Calculated properties

MgZn2S2Se (Cm), neutral Zn vacancy (next to 2 S and 2 Se), 36-atom cell by DD-r²SCANH -> theoretical widest gap near the Fermi level 2.447 eV, theoretical gap between filled and empty levels 0.593 eV, net spin moment of the cell 2 μB, largest spin moment on one atom 0.480 μB
Ca₂RuIrSn₄ (Amm2), Fe dopant on an Ir site, substitution level 1/4 by r2SCAN -> density of states within about 0.4 eV of the Fermi level 0.440 states/eV per atom, spin polarisation near the Fermi level -3.55 %, net spin moment of the cell 2.348 μB, largest spin moment on one atom 2.638 μB
ReOF₂, Bi dopant on a Re site in a sheet, substitution level 1/8 by SCAN+rVV10 -> electron affinity 6.9 eV
NbSe₂ (P6₃/mmc), Pt dopant on a Nb site (site 2 of 2), substitution level 1/16 by r²SCAN+SOC (remark: doubtful: the cells may differ in a second way, such as a distortion that only some of them made, so their differences needn't come from the stated change) -> density of states within about 0.4 eV of the Fermi level 0.488 states/eV per atom
ScOCl (Pmmn), atomically thin sheet, 1-layer by HISS -> theoretical band gap 6.9 eV
orthorhombic perovskite BiInO₃(010) slab (Pna2₁), 5.6 Å slab by r2SCAN -> surface energy 0.7 J/m2
Ti₂MnIn (P4/mmm), Tl dopant on an In site, substitution level 1/8 by r²SCAN+SOC -> density of states within about 0.4 eV of the Fermi level 0.532 states/eV per atom
A15 Mo₃Pt, Bi dopant on a Pt site, substitution level 1/8 by r2SCAN (remark: doubtful) -> substitution energy 2.2 eV
Cu6TaNbSe8 (F-43m), As substituting for Se (next to 3 Cu and 1 Nb), 12.5% As by vdW-DF -> theoretical widest gap near the Fermi level 1.358 eV, theoretical gap between filled and empty levels 0.000 eV
Ba₂PdSn₆ (P3̄m1) by r2SCAN -> formation energy -0.6 eV/atom
Ag₄Ga₃ (Fmm2) by MACE-MPA-0 (machine-learned potential) (remark: doubtful) -> volume 18 Å³/atom
CoNiAs (P6̄2m) by HSE06 -> theoretical band gap 0.0 eV